Computed values

DFT-r2SCAN gives an O atom (bonded to 1 Ga and 2 Zn; 3.42 Å from the defect) at interstitial H (charge -1; as a hydroxyl; nearest metals Ga at 2.2 Å, Zn at 2.4 Å, Ga at 2.4 Å, In at 2.9 Å and Ga at 3.0 Å) in glassy InGaZnO4 (remark: such values missed their lab check; a learned potential made the glass; metals trap two of the electrons, and in HSE06 such forms are almost never as stable as charge +1; includes a lasting rearrangement of the glass) a ¹⁷O quadrupole coupling C_Q (eQV_zz/h) of 5.32 MHz and a quadrupolar asymmetry of 0.68.